{"formula": "Ni₈Pt", "sg": "I4/mmm", "xc": "PBEsol+SOC", "calculated band gap [eV]": 0.00}
{"formula": "Ni₂PPd (001) surface", "sg": "Cmcm", "case": "9.7 Å thick", "xc": "r2SCAN+rVV10", "calculated band gap [eV]": 0.00}
{"formula": "O₈Sn₅Zn₃", "sg": "P4mm", "xc": "GW (G0W0 from r2SCAN)", "calculated band gap [eV]": 1.94}
{"formula": "Sn5SSe4", "sg": "I4/mmm", "xc": "HISS", "remark": "doubtful: the gap is so narrow that the bands may be crossed or inverted", "calculated band gap [eV]": 0.09}